DFT results

the reaction Al(CH3CH(CH2)CH3)2(dmap)* → Al(CH3CH(CH2)CH3)(dmap)* + CH3CH(CH2)CH3* on Al-terminated Ni2Al3(10-11), dmap: 1-dimethylamino-2-propoxide
functional: r2SCAN+rVV10//rev-vdW-DF2
remark: this method puts whole depositions too far uphill
reaction energy at infinite separation of the adsorbed species: -0.80 eV

Hf0.5Zr0.5O2 (polar orthorhombic, No. 29) doped with Mg and Ta on 3.12% and 6.25% of the cation sites respectively, unstressed, a single quasi-random Zr15Hf14Ta2MgO64 supercell, uniform P reversal in which polar and spacer layers trade places
functional: r²SCAN
remark: not checked against measurements
end-point energy difference of the switching path (final minus initial) at fixed dopant arrangement: -1.1 meV per formula unit
switched charge density along c divided by two (Ps): 51.5 μC/cm2

SiH3CH3 on CH3O-covered, Si-terminated NbSi2(10-12) (CH3O coverage 7.8 nm⁻²), A = 1.53 nm²
functional: RPBE//rev-vdW-DF2
remark: a rough estimate, and no saddle; the path's top lies elsewhere
penetration barrier through the adlayer, relative to the gas-phase molecule: 1.50 eV

amorphous 1:4:1 indium-gallium-zinc oxide, O atom (bonded to 3 Ga; 2.78 Å from the defect) at an O vacancy (charge 0; the missing O was bonded to 3 Ga; nearest metals Ga at 1.5 Å, Ga at 1.6 Å, Ga at 2.6 Å, Ga at 3.5 Å and Zn at 3.5 Å)
functional: r²SCAN
remark: such values missed their lab check; a learned potential made the glass
¹⁷O quadrupolar coupling constant C_Q: 5.98 MHz
EFG asymmetry parameter η: 0.27

adsorbate-free Al (111) facet, C atom (bonded to 3 H and Si; one of 2 alike) of intact adsorbed SiMe2(NMe2)2, adsorbed at a surface density of 0.91 × 10¹⁴ per cm²
functional: r2SCAN+rVV10
bond distance R(C–H): 1.09 Å
bond distance R(C–Si): 1.86 Å
height relative to the topmost heavy atom of the surface before adsorption: 3.6 Å

CoSi [#198], Br(i), most favorable site, Br coordination: 3 Co + 3 Si, host Co off-lattice
functional: r²SCAN
shortest bromine-cobalt distance: 2.09 Å
shortest bromine-silicon distance: 2.26 Å
Br–vacancy distance (vacancy on the nearest ideal Co site): 0.77 Å

NiCp(NO) adsorbed on Ni-terminated δ-Ni2Si(100) (axes b < a < c) precovered with 7.6 H per nm², A = 1.05 nm²
functional: optB88-vdW//rev-vdW-DF2
remark: the same calculation in rev-vdW-DF2 missed its lab check on clean surfaces; the layer rearranges into a higher form than its reference, and a lower one may exist
adsorption energy E_ads (negative = bound): -2.41 eV

P atom migration along the coincidence-matched Cu(111)/TiN(111) heterointerface with N-terminated TiN, coincidence-site match of 4:3 surface cells, θ = 30°, TiN strain -2.4%, -2.4%
functional: RPBE
remark: the same calculation in r2SCAN missed its lab check; an idealized interface
total activation energy for diffusion along [-101]: 0.98 eV
total activation energy for diffusion along [1-21]: 0.98 eV
minimum activation energy over directions, referenced to bulk diffusion: -0.32 eV
ΔQ + E_seg for the direction of lowest activation energy, with ΔQ = Qgb − Q_bulk: -0.55 eV

wurtzite AlN with Ca on 8.33% of the cation sites and Ti on 8.33% of the cation sites, (0001) film at +2% biaxial strain, one quasi-random Al40Ca4Ti4N48 cell, uniform polarization reversal through the layered hexagonal structure
functional: r²SCAN
remark: the same calculation in r2SCAN+rVV10 missed its lab check; real films switch at far lower fields
ideal coercive field from the steepest point of the switching energy profile, forward: 24.5 MV/cm
backward-switching intrinsic Ec, from the steepest gradient of the energy–polarization path: 23.1 MV/cm

conversion of adsorbed Rh(acac)3 into adsorbed Rh(CH3C(O)CHC(CH2)O)(acac)2 plus adsorbed H on Rh(211) covered beforehand with 5.6 NH per nm², 1.78 nm² cell, acac: acetylacetonate
functional: harmonic transition-state theory on r2SCAN+rVV10//rev-vdW-DF2
remark: the same calculation in rev-vdW-DF2 missed its lab check on clean surfaces' barriers; any barrier to entering the layer is left out; the slab's lower magnetic state isn't used; may be too fast, as any rise to the separated fragments isn't counted
log10 γ (reaction probability per gas-phase collision with the surface, no blocking by the layer, 300 °C): 0.0

amorphous gallium zinc oxide with an atomic Ga:Zn ratio of 1:2, O atom (of a hydroxyl; neighbours Zn at 1.93 Å (which has 4 O), Zn at 2.01 Å (4 O); H at 0.970 Å; 0.97 Å from the defect) at interstitial H (charge +1; as a hydroxyl; nearest metals Zn at 2.5 Å, Zn at 2.7 Å, Zn at 2.8 Å, Ga at 2.8 Å and Ga at 3.1 Å)
functional: LAK with a full core hole on r2SCAN geometries
remark: such values missed their lab check; a learned potential made the glass; includes a lasting rearrangement of the glass
O K-edge XAS onset shift vs. the same atom in the defect-free structure: 1.42 eV
O K-edge absorption centroid shift relative to the same atom without the defect: 0.85 eV

ScAl7N8 [Cm], interstitial Ag, an ordered alloy
functional: r²SCAN
Ag–N nearest-neighbour bond length for charge +3: 1.98 Å
Ag–N nearest-neighbour bond length for charge +2: 1.99 Å
Ag–N nearest-neighbour bond length for charge +1: 2.04 Å
Ag–N nearest-neighbour bond length for charge -1: 2.13 Å